Computed values

When LuAgS2 (space group #5) is calculated with PET-OMat-S+D3(BJ) (machine-learned potential), the lowest zone-centre optic mode frequency (negative when imaginary) is 48.71 cm⁻¹, the average lattice thermal conductivity at 300 K is 1.788 W/mK and the average lattice thermal conductivity of the isotopically pure crystal at 300 K is 1.791 W/mK.
When Nb3B4 (space group #71) (-2.4% biaxial strain parallel to (100), zero out-of-plane strain) is calculated with DFT-r2SCAN, the lowest zone-centre optic mode frequency (negative when imaginary) is 207.5 cm⁻¹.
We ran MACE-MPA-0 (machine-learned potential) on ZrIrAgIn (space group #216) (in the ZrIrCuIn lattice) and found that its lowest zone-centre optic mode frequency (negative when imaginary) is 91.02 cm⁻¹.
When MgHg2Te3 (space group #156) is calculated with GAM, the lowest zone-centre optic mode frequency (negative when imaginary) is 19.64 cm⁻¹.